Se$_8$SnV$_3$ (P$\bar{3}$m1, #164) was studied in MACE-MPA-0 (machine-learned potential) (remark: doubtful: it includes the strain energy of another functional's geometry), where its SnSe$_2$–VSe$_2$ mixing energy (P$\bar{3}$m1 endmembers as reference) equals 80.53 meV atom⁻¹.